At the r2SCAN+rVV10 and r2SCAN level, Ga2Te5 in Cmc2_1, #36 shows a mean longitudinal polar phonon of 13 meV.
In experiments on Ba2Ce(CO3)3F (phase not stated), the refractive index is 1.584 (at 589 nm, least principal value). According to r2SCAN+U and HSE06, Ba2Ce(CO3)3F in P2_1/m, #11 has an electronic permittivity of 2.86, an ionic permittivity of 7.03, a refractive index of 1.69, a birefringence of 0.146, a reflectance below the gap of 0.066 and an electronic polarisability of 19.7 Å³ per formula unit.